DFT (r2SCAN) gives tetragonal Sc3RuAg2 [P4/mmm] (remark: without LO-TO splitting) a highest phonon wavenumber at q = 0 (without LO–TO splitting) of 291 1/cm.

DFT-PBEsol gives MgZnSi2Sb3P [P1] (-1.6% uniaxial strain along [001]) (remark: without LO-TO splitting) a highest phonon wavenumber at q = 0 (without LO–TO splitting) of 439 1/cm.

SevenNet-0 (machine-learned potential) gives monoclinic CsPdCl3 [C2/m] (fixed CsPdBr3 cell) (remark: doubtful: it relaxed to a cell whose proportions differ from the given one's by over 8%; without LO-TO splitting) a highest phonon wavenumber at q = 0 (without LO–TO splitting) of 305 1/cm.

MACE-MPA-0 (machine-learned potential) predicts that monoclinic Zr2VCN [C2] (remark: without LO-TO splitting) has a highest phonon wavenumber at q = 0 (without LO–TO splitting) of 531 1/cm.

BEEF-vdW predicts that Sn2Se3S [Fmm2] (remark: without LO-TO splitting) has a highest phonon wavenumber at q = 0 (without LO–TO splitting) of 341 1/cm.

DFT-PBEsol predicts that orthorhombic SrAlGaPo4 [I222] (remark: without LO-TO splitting) has a highest phonon wavenumber at q = 0 (without LO–TO splitting) of 279 1/cm.

PET-OMat-S (machine-learned potential) predicts that orthorhombic Hg3BeSe2Te2 [Pmm2] (remark: without LO-TO splitting) has a highest phonon wavenumber at q = 0 (without LO–TO splitting) of 430 1/cm.

DFT (r2SCAN) predicts that rhombohedral In3Ga4P6As [R3m] (+1.5% (0001) biaxial strain) (remark: without LO-TO splitting) has a highest phonon wavenumber at q = 0 (without LO–TO splitting) of 375 1/cm.

DFT-PBEsol predicts that orthorhombic BaAg2InSn [Imm2] (remark: without LO-TO splitting) has a highest phonon wavenumber at q = 0 (without LO–TO splitting) of 162 1/cm.

GFN1-xTB (tight binding) predicts that Sn3Ge8Pb [P3m1] (-2.25% biaxial strain in the (11-20) plane, other dimensions held) (remark: without LO-TO splitting) has a highest phonon wavenumber at q = 0 (without LO–TO splitting) of 257 1/cm.

SevenNet-0 (machine-learned potential) gives Au2Cu3 [I4/mmm] (remark: without LO-TO splitting) a highest phonon wavenumber at q = 0 (without LO–TO splitting) of 176 1/cm.

DFT (r2SCAN) gives MnFeB2 [Amm2] (+4.5% biaxial strain in the (001) plane, other dimensions held) (remark: without LO-TO splitting) a highest phonon wavenumber at q = 0 (without LO–TO splitting) of 688 1/cm.

DFT-PBEsol predicts that rhombohedral Cs2RbRhF6 [R-3] (sheared by +0.75% between the [11-20] and [0001] axes) (remark: without LO-TO splitting) has a highest phonon wavenumber at q = 0 (without LO–TO splitting) of 533 1/cm.

PET-OMat-S (machine-learned potential) gives FeP2 [I4/mcm] (remark: without LO-TO splitting) a highest phonon wavenumber at q = 0 (without LO–TO splitting) of 402 1/cm.

DFT-PBEsol gives monoclinic Na2TiCrS4 [P2/m] (remark: doubtful; without LO-TO splitting) a highest phonon wavenumber at q = 0 (without LO–TO splitting) of 368 1/cm.

optPBE-vdW gives tetragonal BaNi2P2 [I4/mmm] (at 3 GPa) (remark: without LO-TO splitting) a highest phonon wavenumber at q = 0 (without LO–TO splitting) of 327 1/cm.